DFT results

Calculations on MgV3O8 (space group P21/c) with r²SCAN+U shifted to the HSE06 gap yield a refractive index at 589 nm (at 60° from c) of 2.16, a refractive index at 589 nm (at 30° from a) of 2.18 and a refractive index at 589 nm (along b) of 2.21.
With r2SCAN, we obtain for LaCu2Al (space group R-3m) a states at the Fermi level per eV per atom of its element (La 5d) of 1.35, a states at the Fermi level per eV per atom of its element (La 4f) of 0.088, a states at the Fermi level per eV per atom of its element (Cu 3d) of 0.10 and a states at the Fermi level per eV per atom of its element (Al 3p) of 0.69.
Calculations on Mo4Al3 (space group I4/mmm) with r2SCAN yield a mean Bader basin volume (Mo) of 18.5 Å³ and a mean Bader basin volume (Al) of 11.0 Å³.
Calculations on SnGe2Br6 (space group P-3m1) with r²SCAN+rVV10 yield an electrons per atom (filled shells, Br 4p) of 5.3 and a band centre from the valence band top (filled shells, Br 4p) of -2.49 eV.
With r2SCAN, we obtain for CuSn4 (space group I4/mmm) a reflectance (450 nm) of 85 %, a reflectance (550 nm) of 87 %, a reflectance (633 nm) of 87 % and a reflectance (650 nm) of 87 %.
Calculations on manganese(III) carbonate (space group P1) with r²SCAN+U yield an electron mass (at 6° from [1−11]) of 1.3 m_e, an electron mass (at 20° from [110]) of 4.0 m_e and an electron mass (at 23° from [011]) of 10 m_e.
Calculations on NaCa2PuBr8 (space group P2/m) with r²SCAN+rVV10 shifted to the HSE06 gap yield a refractive index at long wavelengths of 1.73, an electronic permittivity of 2.98, a refractive index at 589 nm of 1.75, a birefringence at long wavelengths of 0.027, a birefringence at 589 nm of 0.029 and a Abbe number of 43.
With r2SCAN, we obtain for CaMgSn6 (space group P4/mmm) an absorption of a small sphere in water (400 to 700 nm) of 8.5 μm²/μm³ and an absorption of a small sphere in water (700 to 1350 nm) of 1.3 μm²/μm³.
Calculations on Ti3InN (space group Pm-3m) with r2SCAN yield a nearest neighbours (Ti–N) of 2.10 Å and a nearest neighbours (Ti–In) of 2.97 Å.
With r2SCAN, we obtain for Ca2Ni2Al (space group Immm) an elastic constant (C11) of 116 GPa, an elastic constant (C12) of 40.2 GPa, an elastic constant (C13) of 39.7 GPa, an elastic constant (C22) of 84.9 GPa, an elastic constant (C23) of 29.5 GPa and an elastic constant (C33) of 92.7 GPa.
Calculations on Ca2LaGa6 (space group P6/mmm) with r2SCAN yield a wavelength (dip in reflectance) of 480 nm and a reflectance (dip in reflectance) of 38 %.
With r2SCAN, we obtain for Ba2Rh2Si (space group C2/c) a states at the Fermi level per eV per atom of its element (Ba 5d) of 0.46, a states at the Fermi level per eV per atom of its element (Rh 4d) of 0.48 and a states at the Fermi level per eV per atom of its element (Si 3p) of 0.64.